First-principles data

r²SCAN+rVV10 run on a free-standing (101) film of 8 cation layers cut from polar orthorhombic (Pca21) ZrO2, polar axis c, with 1 × (Cl⁻ added on the positive face and H⁺ added on the negative face) per 37 Å² cell (remark: not checked against measurements) finished: projection of the mid-slab polar displacement onto its bulk direction, normalized by the bulk magnitude = 109 %, magnitude of the in-plane cation–anion polar displacement at the film center = 0.218 Å, cation off-centering with respect to the anion sublattice in the middle of the film, toward the positive face = 0.229 Å